PET-OMAD-S (machine-learned potential) predicts that tetragonal AgHg2AlSe4 in I-42m, tetragonal has a bulk modulus B of 54 GPa.
PET-OMAD-S (machine-learned potential) predicts that ScWN3 in P21/m has a bulk modulus B of 134 GPa.
GGA-PBEsol gives hexagonal KBeP in P-6m2, hexagonal a bulk modulus B of 48 GPa.
r²SCAN gives Sr2STe in R-3m a bulk modulus B of 42 GPa.
HSE gives tetragonal CaMn2Sn2 in I4/mmm, tetragonal a bulk modulus B of 49 GPa.
GGA-PBEsol predicts that tetragonal VIr5 in P4/mmm, tetragonal has a bulk modulus B of 358 GPa.
GGA-PBEsol gives monoclinic Mg4InGaSb2N8 in Pm, monoclinic a bulk modulus B of 131 GPa.
GGA-PBEsol gives Ga5P4As in I-4m2 a bulk modulus B of 82 GPa.
MEAM (force field) predicts that tetragonal MnFe2Co3 in P4/mmm, tetragonal has a bulk modulus B of 200 GPa.
GGA-PBEsol predicts that cubic Ba4Po3Te in Pm-3m, cubic has a bulk modulus B of 30 GPa.
MACE-MPA-0 (machine-learned potential) gives orthorhombic HfTi2Mo in Immm, orthorhombic a bulk modulus B of 131 GPa.
HSE gives cubic Sc6Sn2N in Fm-3m, cubic a bulk modulus B of 87 GPa.
PET-MAD-S 1.6 (machine-learned potential) predicts that FrAsN2 in Fd-3m has a bulk modulus B of 112 GPa.
HSE predicts that orthorhombic MnFeCoSn in Pmmm, orthorhombic (remark: doubtful: it relaxed to a cell whose proportions differ from the given one's by over 8%) has a bulk modulus B of 96 GPa.
PET-OMAD-S (machine-learned potential) predicts that TaAs2 in C2/m has a bulk modulus B of 135 GPa.
GGA-PBEsol gives CsRbMg2As2 in P4mm a bulk modulus B of 22 GPa.